Calculated properties

We ran r2SCAN+rVV10//rev-vdW-DF2 on the surface reaction Mo(OH)_ads → MoO_ads + H_ads on single-crystal Mo(110) (remark: this method puts whole depositions too far uphill) and found that its ΔE$_{r}$ (each adsorbed species calculated separately) is -1.16 eV.

We ran r2SCAN+rVV10//rev-vdW-DF2 on Ru–C$_{2}$H$_{4}$ bond cleavage in adsorbed Ru(C$_{2}$H$_{4}$), giving Ru* + C$_{2}$H$_{4}$*, on Ru(10-11) (remark: this method puts whole depositions too far uphill) and found that its ΔE$_{r}$ (each adsorbed species calculated separately) is -0.11 eV.

We ran rev-vdW-DF2//r2SCAN+rVV10 on the reaction O-H* + O-Zr(NEtMe)3* → (O)2Zr(NEtMe)2* + HNEtMe (later ligand exchange; following O-H* + Zr(NEtMe)4 → O-Zr(NEtMe)3* + HNEtMe; the grafted Zr is bonded to one O of the surface) on OH-terminated amorphous SiO$_{2}$ (4.1 OH/nm²) (periodic surface cell, 1.45 nm²) (remark: not checked against measurements; one patch of a glass that a learned potential made) and found that its reaction energy to infinitely separated products (best site among those sampled) is -0.14 eV.

We ran optB88-vdW//rev-vdW-DF2 on the dissociation of adsorbed RhH into adsorbed Rh and H on Rh(111) (remark: this method puts whole depositions too far uphill) and found that its ΔE$_{r}$ (each adsorbed species calculated separately) is 0.06 eV.